## Pd2In [Pnma], (001) facet, 4.1 Å film
r2SCAN+rVV10 results
average DOS within approximately ±0.2 eV of the Fermi level: 0.510 states/eV per atom